- Mn4GaC2As(11-20) slab (P-6m2), 5.8 Å film: LDA work function 4.6 eV